Computed values

GaZrPt2 (space group Fm-3m, cubic) | r2SCAN | computed band-gap energy (incl. SOC): 0.00 eV
SrSnSi (space group C2/m) | HSE06 | computed band-gap energy (incl. SOC): 0.00 eV
SnRhAuS3 (space group Cmcm, orthorhombic) | HSE06 | computed band-gap energy (incl. SOC): 0.00 eV
PtHo (space group Pnma, orthorhombic) | r2SCAN (remark: 4f levels left out) | computed band-gap energy (incl. SOC): 0.00 eV